Simulation summary

BaSc4Al5 (P4/mmm), (101) surface, 13.6 Å film; BEEF-vdW; density of states within about 0.2 eV of the Fermi level 0.709 states/eV per atom
Ti3Cu2Al4 (C2/m, monoclinic); HLE17; density of states within about 0.2 eV of the Fermi level 0.692 states/eV per atom
VRu, (110) slab, around 13 Å in thickness; HISS; density of states within about 0.2 eV of the Fermi level 0.786 states/eV per atom
NiNbGe2 (P4/nmm, tetragonal); HSE06; density of states within about 0.2 eV of the Fermi level 0.290 states/eV per atom; spin polarisation near the Fermi level -18.13 %; largest spin moment on one atom 0.571 μB
SrMgPdAg (R3m, rhombohedral); HISS+SOC; density of states within about 0.2 eV of the Fermi level 0.336 states/eV per atom; mean Fermi velocity 9.058 10⁵ m/s
tetragonal GeP (I4mm), (110) surface, 12.5 Å film; LDA; density of states within about 0.2 eV of the Fermi level 0.368 states/eV per atom
CoNi4Cu3 (P3m1), (11-20) surface, 6.2 Å film; PBEsol; density of states within about 0.2 eV of the Fermi level 1.239 states/eV per atom; spin polarisation near the Fermi level -70.68 %; largest spin moment on one atom 1.883 μB
MoCoNi2Si5(1 0 0) surface (I-4m2, tetragonal), film 7.5 angstroms in thickness; HSE06; density of states within about 0.2 eV of the Fermi level 0.277 states/eV per atom